Compound, Space group, System, Functional, Remark, Optical absorption edge taken at α = 1 μm⁻¹ [eV]
NbOBr2, Cm, "gap: HSE06, wavelength: 589, thickness: 500", "r2SCAN with independent particles and HSE06's gap, where absorption reaches 1 per μm", "by direct transitions alone, 0.76 eV above the indirect gap", 2.59
delafossite CuAlO2, R-3m, -, "r2SCAN with independent particles and HSE06's gap, where absorption reaches 1 per μm", "by direct transitions alone, 0.49 eV above the indirect gap", 3.98
KBeAs, P6_3/mmc, -, "an independent-particle absorption spectrum (r2SCAN, shifted to HSE06's gap)", "by direct transitions alone, 0.77 eV above the indirect gap", 2.49
Sr8Al12O21Te2, Pm, -, "r2SCAN with independent particles and HSE06's gap, where absorption reaches 1 per μm", -, 3.37